At the PBEsol on rescaled r2SCAN geometries level, a suspended (100)-oriented film, 3.06 nm in thickness, of Al$_{3}$Sc (scandium trialuminide) (Pm-3m) (15 atomic planes thick, aluminum outermost on each side) (remark: this method missed its lab check on elements' work functions) shows a WF of 4.38 eV. At the PBEsol on rescaled r2SCAN geometries level, a suspended (111)-oriented film, 0.78 nm in thickness, of RuAl (ruthenium monoaluminide) (Pm-3m) (9 atomic layers thick, Al-terminated top and bottom, top side covered with 6.5 ordered F adatoms per nm²) (remark: this method missed its lab check on elements' work functions) shows an electron work function W, mean of the top and bottom sides of 5.07 eV. According to r2SCAN+rVV10, initially clean Pt(111) after adsorption of 11.2 H atoms per nm² (0.80 nm² supercell) (remark: r2SCAN+rVV10's magnetism here may be an artefact; this method missed its lab check on level shifts) has a surface work function of 5.37 eV and a ΔΦ relative to the unmodified surface of -0.43 eV. According to rev-vdW-DF2, an adlayer of CH3O on Si/Ti-terminated C54-TiSi2(131) (axes a < b < c) (1.11 nm² cell) (remark: the surface itself rearranges; at best metastable in rev-vdW-DF2; may be far too high, as forms that rebuild the surface were set aside) has an eΦ at an adsorbate coverage of 12.7 per nm² of 2.65 eV, a mean Bader charge per adsorbate at 12.7 per nm² of -0.78 e, an eΦ at an adsorbate coverage of 13.6 per nm² of 2.59 eV and a mean Bader charge per adsorbate at 13.6 per nm² of -0.76 e. At the rev-vdW-DF2 level, an adlayer of atomic Sc on Sc/Si-terminated ScSi(010) (axes c < a < b) (supercell area of 1.16 nm²) shows an eΦ at an adsorbate coverage of 0.9 per nm² of 3.05 eV, a mean Bader charge per adsorbate at 0.9 per nm² of 0.19 e, an eΦ at an adsorbate coverage of 6.9 per nm² of 2.96 eV and a mean Bader charge per adsorbate at 6.9 per nm² of 0.38 e. According to r2SCAN+rVV10, pseudomorphic Os on clean TiC(100) (2 ML) has a workfunction of 5.15 eV, a closest film–substrate contact to C, first film layer of 2.02 Å, an average Bader charge of the first-layer atoms of 0.01 e, an absolute Hirshfeld spin moment per atom of the top layer of 0.93 μ_B and a d-band centre of the outermost atomic layer, referenced to the Fermi energy of -1.49 eV. At the r2SCAN+rVV10 level, Sn adatom on a free-standing 1T-TiS$_{2}$ monolayer with a nearest-neighbour S divacancy across the layer, one vacancy in the top and one in the bottom face (adsorption configuration, supercell of 46 atoms excluding the adatom) shows a WF, atom side of 5.48 eV. According to PBEsol on rescaled r2SCAN geometries, a suspended (110)-oriented film, 0.76 nm in thickness, of Cu (copper) (Fm-3m) (6 atomic layers thick, top surface covered by an ordered fluorine overlayer at 5.5 atoms nm⁻²) (remark: this method missed its lab check on elements' work functions) has an electron work function W, mean of the top and bottom sides of 5.29 eV.